Simulation summary

## TiV2MoO10 in P21, No. 4
G0W0 with the Bethe-Salpeter equation (from r2SCAN) results
energy of the lowest direct exciton by G0W0 and the Bethe-Salpeter equation: 3.08 eV
calculated binding energy of the exciton that the optical gap counts: 0.57 eV